We ran r2SCAN on InPtHo(11-21) surface (P-62m) (terminated by 2 Pt over 2 Ho) and found that its work function is 3.7 eV.
When the (100) surface of Gd2Au2Sn (P4/mbm) (ending in Sn over Au) is calculated with r2SCAN, the work function is 4.5 eV.
When the (100) surface of HoCu4Cd (F-43m) (ending in 2 Cu over Cd) is calculated with r2SCAN, the work function is 4.0 eV.
When CrSc$_{2}$B$_{6}$(110) surface (Pbam) (terminated by B over ScCrB) is calculated with r2SCAN, the work function is 3.9 eV.
When Ho (P63/mmc) is measured, the work function is 3.05 eV. We ran r2SCAN on the (10-10) surface of hcp Ho (P63/mmc) (ending in Ho over Ho) and found that its work function is 3.3 eV.
We ran r2SCAN on the (101) surface of EuPd2P2 (I4/mmm) (ending in Pd over P) and found that its work function is 4.8 eV.
We ran r2SCAN on Mn$_{3}$Nb$_{5}$(100) surface (P4/mmm) (terminated by Nb$_{3}$Mn over Nb$_{2}$Mn$_{2}$) and found that its work function is 4.1 eV.
When Y$_{8}$SiTe$_{4}$Se$_{3}$(10-11) surface (R-3m) (terminated by a half layer of Y over 2 Y, SiTe$_{2}$Se, 2 Y, 2 Y and Te$_{2}$Se$_{2}$) is calculated with r2SCAN+rVV10, the work function is 3.4 eV.
When the (10-11) surface of CaNi2Si (P63/mmc) (ending in Si over Ni) is calculated with r2SCAN, the work function is 4.2 eV.
When the (101) surface of ScTa4C4 (I4/m) (ending in Ta over C and Ta) is calculated with r2SCAN, the work function is 3.7 eV.
When Cu$_{2}$SrGe$_{2}$(101) surface (I4/mmm) (terminated by Sr over Cu) is calculated with r2SCAN, the work function is 1.9 eV.
We ran r2SCAN on Al$_{2}$Rh$_{4}$NiFe(100) surface (P4/mmm) (terminated by NiRh$_{2}$Al over FeRh$_{2}$Al) and found that its work function is 4.8 eV.
When IrLaGe$_{3}$(101) surface (I4mm) (terminated by Ge over Ge and Ir) is calculated with r2SCAN, the work function is 4.7 eV.
We ran r2SCAN on ZnMgSrGe$_{2}$(101) surface (I-4m2) (terminated by Sr over Zn) and found that its work function is 2.4 eV.
We ran r2SCAN on Al$_{2}$Ti(010) surface (Cmmm) (terminated by Al over Ti) and found that its work function is 4.3 eV.
When MAX-phase GaNb$_{2}$C(10-10) surface (terminated by 2 C over Nb$_{2}$Ga) is calculated with r2SCAN, the work function is 5.0 eV.